rhombohedral Y2ScInN4 (space group No. 160) by PET-OMat-S+D3(BJ) (machine-learned potential) -> lowest optical phonon at the zone centre (negative if imaginary) 92.20 cm⁻¹
monoclinic CoPd2Fe (space group No. 8) by MACE-MPA-0 (machine-learned potential) -> lowest optical phonon at the zone centre (negative if imaginary) 94.08 cm⁻¹
HfZr (space group P-6m2), +2% biaxial strain in the (0001) plane, other dimensions held by PBEsol -> lowest optical phonon at the zone centre (negative if imaginary) 83.66 cm⁻¹
orthorhombic PtRuGeSi (space group No. 26) by SevenNet-0 (machine-learned potential) -> lowest optical phonon at the zone centre (negative if imaginary) 42.61 cm⁻¹
hexagonal silicon carbide (space group No. 187), -2% uniaxial strain along [1-100] by rev-vdW-DF2 -> lowest optical phonon at the zone centre (negative if imaginary) 59.74 cm⁻¹
cubic aluminum phosphide, -1.2% biaxial strain in the (110) plane by PBE -> lowest optical phonon at the zone centre (negative if imaginary) 433.8 cm⁻¹
CuAu-ordered In0.5Ga0.5Sb, +3.6% shear strain between [100] and [001] by r2SCAN -> lowest optical phonon at the zone centre (negative if imaginary) 47.40 cm⁻¹
cubic ordered InAs0.75P0.25 (space group No. 215) by PBEsol (remark: doubtful) -> lowest optical phonon at the zone centre (negative if imaginary) 48.18 cm⁻¹
HgZnSe2 (space group P63mc) by PET-OMat-S (machine-learned potential) -> lowest optical phonon at the zone centre (negative if imaginary) 22.04 cm⁻¹
ZnCd (space group Fd-3m) by PBE -> lowest optical phonon at the zone centre (negative if imaginary) 102.6 cm⁻¹
Pb2HfNbO6 (space group P4/mmm) by MACE-MPA-0 (machine-learned potential) -> lowest optical phonon at the zone centre (negative if imaginary) -66.83 cm⁻¹
hexagonal Zn3GaPAs2 (space group No. 187) by PET-OMAD-S (machine-learned potential) -> lowest optical phonon at the zone centre (negative if imaginary) -67.66 cm⁻¹